First-principles data

Calculations on tungsten atoms randomly occupying zirconium lattice sites in cubic zirconium nitride (ZrN) (space group Fm-3m) (Zr-site fraction 6%, overall site fraction 2.9/100) with r2SCAN on PBEsol geometries yield an approximate Zr share of the projected DOS at the Fermi level of 72 %, an approximate N share of the projected DOS at the Fermi level of 17 % and an approximate W share of the projected DOS at the Fermi level of 11 %.
Calculations on tungsten atoms randomly occupying nickel lattice sites in orthorhombic nickel monosilicide (NiSi) (space group Pnma) (Ni-site fraction 12%, overall site fraction 6.2/100) with r2SCAN on PBEsol geometries (remark: a cell changed shape, which a film might not allow) yield an approximate Ni share of the projected DOS at the Fermi level of 66 %, an approximate Si share of the projected DOS at the Fermi level of 15 % and an approximate W share of the projected DOS at the Fermi level of 19 %.
Calculations on sulfur atoms randomly occupying aluminum lattice sites in tetragonal copper dialuminide (CuAl₂) (space group I4/mcm) (Al-site fraction 18%, overall site fraction 11.9/100) with r2SCAN on PBEsol geometries (remark: the lattice partly rebuilt itself on relaxing) yield an approximate Cu share of the projected DOS at the Fermi level of 54 %, an approximate Al share of the projected DOS at the Fermi level of 35 % and an approximate S share of the projected DOS at the Fermi level of 12 %.
With r2SCAN on PBEsol geometries, we obtain for randomly placed Mg atoms on Al sites in Al3Sc (space group Pm-3m) (2.9 per 100 lattice sites, or 4% of the Al sites) an approximate Sc share of the projected DOS at the Fermi level of 72 %, an approximate Al share of the projected DOS at the Fermi level of 27 % and an approximate Mg share of the projected DOS at the Fermi level of 1 %.